{"formula": "HfNbPd", "sg": "P4/nmm", "xc": "PBEsol", "volume [Å³/atom]": 17.6}
{"formula": "MgCoZn12", "sg": "C2/m, monoclinic", "xc": "SevenNet-l3i5 (machine-learned potential)", "lowest optical phonon at the zone centre (negative if imaginary) [cm⁻¹]": 57.48}
{"formula": "NaCrF6", "sg": "Fm-3m, cubic", "case": "strontium incorporated on the sodium sublattice, 1 of 4 replaced", "xc": "r2SCAN+rVV10", "remark": "doubtful: the run may have ended in a false, metastable or unconverged electronic or spin state", "substitution energy [eV]": -5.61}
{"formula": "GdPtP", "case": "slab model of the (11-20) surface, roughly 10 Å in thickness, outermost Gd sites occupied by Y", "xc": "HSE06", "density of states within about 0.2 eV of the Fermi level [states/eV per atom]": 0.211, "spin polarisation near the Fermi level [%]": 5.47, "largest spin moment on one atom [μB]": 7.112}
{"formula": "PdNi5Se8", "sg": "I-4m2, tetragonal", "xc": "PBEsol", "density of states within about 0.4 eV of the Fermi level [states/eV per atom]": 0.591}
{"formula": "BiTe", "sg": "P-3m1, trigonal", "case": "gold incorporated on the bismuth sublattice (site 2 of 3), 1 of 18 replaced", "xc": "r2SCAN+D3(BJ)", "lattice constant a [Å]": 4.386, "lattice constant c [Å]": 24.50, "mean distance from the doped site to its 6 nearest neighbours [Å]": 2.984, "change in volume per atom [%]": -1.964}
{"formula": "(110)-oriented CsVCl6 surface", "sg": "F-43m, cubic", "case": "d_slab = 7.1 Å", "xc": "LDA", "electron affinity [eV]": 6.19}
{"formula": "AuGaSe2", "sg": "P42/m, tetragonal", "xc": "HSE06", "calculated widest gap near the Fermi level [eV]": 3.091, "calculated gap between filled and empty levels [eV]": 3.091}
{"formula": "InGa3Se3S", "sg": "Pm", "case": "sheet, 2 layers", "xc": "HSE06+D3", "cleavage energy [J/m2]": 0.20}
{"formula": "(10-10)-oriented Ca2Pd3Sb surface", "sg": "P63/mmc, hexagonal", "case": "d_slab = 14.5 Å", "xc": "HSE12s", "work function [eV]": 2.80}
{"formula": "IrRh2Pt", "sg": "R-3m", "case": "(11-20) surface, 12.2 Å film", "xc": "HSE06", "work function [eV]": 4.74}
{"formula": "(10-11)-oriented RuIr4 surface", "sg": "R-3m, rhombohedral", "case": "d_slab = 9.3 Å", "xc": "LDA", "density of states within about 0.2 eV of the Fermi level [states/eV per atom]": 1.175}
{"formula": "Ca2TiIr3", "sg": "P63/mmc, hexagonal", "case": "neutral titanium-site vacancy, 36-atom simulation cell", "xc": "HSE06", "density of states within about 0.4 eV of the Fermi level [states/eV per atom]": 0.455}
{"formula": "(010)-oriented La3Ga3Ge surface", "sg": "Imm2, orthorhombic", "case": "d_slab = 4.4 Å", "xc": "HSE06", "remark": "doubtful: it includes the strain energy of another functional's geometry", "surface energy [J/m2]": 1.15}
{"formula": "Cu2CdGeTe4", "sg": "I-42m, tetragonal", "case": "palladium incorporated on the copper sublattice, 1 of 8 replaced", "xc": "HSE06", "calculated widest gap near the Fermi level [eV]": 0.355, "calculated gap between filled and empty levels [eV]": 0.000}
{"formula": "PbSn3S4", "sg": "Pm, monoclinic", "case": "bromine incorporated on the sulfur sublattice (site 3 of 4), 1 of 16 replaced", "xc": "HSE06", "calculated widest gap near the Fermi level [eV]": 0.791, "calculated gap between filled and empty levels [eV]": 0.000}
{"formula": "(001)-oriented CsTiTe2 surface", "sg": "C2/c, monoclinic", "case": "d_slab = 8.8 Å", "xc": "PBEsol+DMFT", "largest lasting moment of a d shell in the paramagnet [μB]": 1.230, "largest instantaneous moment of a d shell [μB]": 1.799}
{"formula": "IrRhZnIn", "sg": "P-43m, cubic", "xc": "MACE-MPA-0 (machine-learned potential)", "bulk modulus [GPa]": 165}
{"formula": "Na2CoSnO4", "sg": "P2/m, monoclinic", "case": "nitrogen incorporated on the oxygen sublattice (3-fold site), 1 of 16 replaced", "xc": "PBEsol", "remark": "doubtful", "substitution energy [eV]": 2.99}
{"formula": "MoSeTe", "sg": "Imm2, orthorhombic", "xc": "LDA", "mean electron mass [m_e]": 0.61}
{"formula": "(11-20)-oriented Ti2RhNiSb2 surface", "sg": "R3m, rhombohedral", "case": "d_slab = 4.2 Å", "xc": "r2SCAN", "remark": "doubtful: it includes the strain energy of another functional's geometry", "surface energy [J/m2]": 1.37}
{"formula": "(100)-oriented Ga3Al2As5 surface", "sg": "I-4m2, tetragonal", "case": "d_slab = 6.0 Å", "xc": "r2SCAN", "ionization energy [eV]": 5.40}
{"formula": "CoAlGe", "sg": "P4/nmm", "case": "Pb substituting for Ge, 1 in 8", "xc": "r2SCAN", "lattice constant a [Å]": 3.967, "lattice constant c [Å]": 5.535, "mean distance from the doped site to its 10 nearest neighbours [Å]": 2.785, "change in volume per atom [%]": 3.196}
{"formula": "BaCa2ScTi2O9", "sg": "P-3m1, trigonal", "xc": "PBEsol", "energy of formation [eV/atom]": -3.07}
{"formula": "YbIn2O4", "sg": "R-3m, rhombohedral", "xc": "HSE06", "remark": "4f levels left out", "calculated band gap [eV]": 1.91}
{"formula": "Sc3Ru2IrAl3", "sg": "P-62m, hexagonal", "case": "neutral scandium-site vacancy, 27-atom simulation cell", "xc": "LDA", "density of states within about 0.4 eV of the Fermi level [states/eV per atom]": 0.594}
{"formula": "K2MgC2O6", "sg": "R-3m, rhombohedral", "case": "neutral oxygen-site vacancy, 33-atom cell, chemical potentials of the pure elements", "xc": "PBEsol", "defect formation energy [eV]": 5.02}
{"formula": "α-WO3", "sg": "P4/nmm, tetragonal", "case": "lithium incorporated on the tungsten sublattice, 12.5% Li-doped", "xc": "r2SCAN", "lattice constant a [Å]": 5.452, "lattice constant c [Å]": 3.736, "mean distance from the doped site to its 6 nearest neighbours [Å]": 2.191, "change in volume per atom [%]": -0.916}
{"formula": "Zr3GaO", "sg": "Cmcm, orthorhombic", "xc": "r2SCAN", "energy of formation [eV/atom]": -1.51}
{"formula": "Ag2SnSSe2", "sg": "Cm, monoclinic", "case": "magnesium incorporated on the silver sublattice, 1 of 12 replaced", "xc": "PET-MAD-S 1.6 (machine-learned potential)", "substitution energy [eV]": -2.28}
{"formula": "NbV2Ga3F18", "sg": "P-1, triclinic", "xc": "WC", "remark": "doubtful: it includes the strain energy of another functional's geometry", "energy of mixing from NbGaF6 and VGaF6 in the R-3 structure [meV/atom]": 124.1}
{"formula": "La2Cu2O5", "sg": "Pbam, orthorhombic", "case": "zinc incorporated on the copper sublattice, 1 of 8 replaced", "xc": "r2SCAN+SOC", "remark": "doubtful: it includes the strain energy of another functional's geometry", "substitution energy [eV]": -1.26}